Computed values

| formula | space group | case | functional | calculated smallest direct gap [eV] |
|---|---|---|---|---|
| ordered CdSe0.375Te0.625 | P3m1 | - | DFT (PBEsol) | 0.213 |
| CaMg2Sb2 | P-3m1 | +1% biaxial strain in the (0001) plane | WC | 1.186 |
| TlAuI2 | C2/m | +1% uniaxial strain along [001] | r2SCAN meta-GGA | 2.471 |
| AsIn7P6 | R3m | - | HSE06 hybrid DFT | 1.068 |